Q: What does hybrid DFT (HSE06) give for a (010) slab of Si3Ge2Sn (Cm) (8.0 Å film with H-terminated surfaces)?
A: The distance between the slab's top and bottom atomic planes, not counting H is 6.250 Å and the closest contact distance among atoms other than hydrogen is 2.342 Å.

Task: estimate the DFT (r2SCAN) result for ZnCdHg3S2Te3 (Pm).
Answer: formation energy from the elements -0.36 eV atom⁻¹

Q: What does BEEF-vdW give for Pd_Cu (site 3 of 3) in TiCu3Zn4 (P4/mmm) (substitution level 1/12) (remark: doubtful: it includes the strain energy of another functional's geometry)?
A: The substitutional energy is -0.59 eV.

Task: estimate the r²SCAN+D3(BJ) result for a two-dimensional crystal of TiSnSe4 (C2/m) (4 ML).
Answer: vacuum work function 6.03 eV